First-principles data

r2SCAN+rVV10 gives triclinic C6H10N4O4 in P-1, triclinic a N 2p PDOS per atom integrated over occupied states of 3.4 and a band center ε_2p − E_VBM of occupied N states of -5.31 eV.

r2SCAN+rVV10 gives tetragonal Ca4Pt3Bi8 in P-4m2, tetragonal a formation energy from the elements of -0.59 eV/atom.

r2SCAN predicts that tetragonal Ni5RuZn4 in P4/mmm, tetragonal has a mean Bader basin volume V_Bader of Ni of 11.6 Å^3, a mean Bader basin volume V_Bader of Ru of 13.9 Å^3 and a mean Bader basin volume V_Bader of Zn of 11.1 Å^3.

r2SCAN predicts that Ag has an Ag 4d PDOS per atom integrated over occupied states of 9.9 and a barycentre of the filled part of the Ag 4d band referenced to the Fermi energy of -4.76 eV.

r2SCAN gives CuPdP2O7 in C2/c a K/μ of 1.84, a longitudinal sound velocity of 5.07 km/s, a shear sound velocity of 2.85 km/s, a Debye-averaged speed of sound of 3.17 km/s, a Debye temperature (ΘD) of 410 K and a minimum lattice thermal conductivity of 1.1 W m⁻¹ K⁻¹.

r2SCAN+rVV10 predicts that monoclinic K2HgSnS4 in C2, monoclinic has an effective mass of electrons of 0.39 m_0.

r2SCAN+rVV10 predicts that monoclinic C6H5N3OS in P21, monoclinic has an effective mass of electrons of 21.00 m_0.

r2SCAN+rVV10 gives tetragonal LaAgBi2 in P4/nmm, tetragonal an ε″ (interband, 3 eV) of 15 and an ε″ (interband, 5 eV) of 7.1.

r2SCAN predicts that tetragonal Mn3Pd4Ga in I4/mmm, tetragonal has a formation energy from the elements of -0.56 eV/atom.

HSE06 predicts that Na3Sr3TcO8 in R-3m has a calculated VBM–CBM gap of 1.78 eV.

r2SCAN+U gives trigonal BaMn(PO4)2 in P-3, trigonal a convex hull distance ΔE_hull of 0.0 meV/atom and a volumetric mass density of 4.17 g/cm^3.

r2SCAN predicts that trigonal HfNbInC in P-3m1, trigonal (remark: metallic, and in good metals electrons carry most of the heat) has a Wiedemann–Franz electronic thermal conductivity at 300 K of 20 W m⁻¹ K⁻¹, a K/μ of 1.45, a longitudinal sound velocity of 5.45 km/s, a shear sound velocity of 3.27 km/s, a Debye-averaged speed of sound of 3.61 km/s, a Debye temperature (ΘD) of 421 K and a minimum lattice thermal conductivity of 1.0 W m⁻¹ K⁻¹.